{"formula": "La2ScAlO6", "sg": "P4/mmm", "case": "at 2 GPa", "xc": "PBE", "m_e* [m_0]": 0.64}
{"formula": "WMoO6", "sg": "P21/m", "case": "-3% uniaxial strain along [001]", "xc": "rev-vdW-DF2", "m_e* [m_0]": 0.53}